LaAgO$_2$ (P$\bar{6}$m2, hexagonal), -4.5% biaxial strain parallel to (0001), zero out-of-plane strain by PBE -> mean nearest-neighbour (NN) spacing 2.317 angstrom, minimum first-shell distance around Ag 2.317 angstrom, largest Ag–ligand distance in the first coordination shell 2.405 angstrom
HfZrS$_4$, two-dimensional structure, uniaxial strain of +3.6% parallel to the shortest primitive vector, no Poisson relaxation by PBE -> mean nearest-neighbour (NN) spacing 2.562 angstrom, separation of the outermost nuclei along the surface normal 2.833 angstrom, minimum first-shell distance around S 2.554 angstrom, largest S–ligand distance in the first coordination shell 2.597 angstrom